| compound | symmetry | theory | formation energy referenced to the R-3m phases of InS and InSe [meV/atom] |
|---|---|---|---|
| monoclinic ordered InSe0.625S0.375 | Cm | rev-vdW-DF2 | 3.000 |